formula & space group & system & theory & density of states N(E) averaged over approximately EF ± 0.2 eV [states/eV per atom] \\
\hline
NbRu3Ge2(101) slab & P4/mmm & thickness t = 11.4 Å & mBEEF & 0.493 \\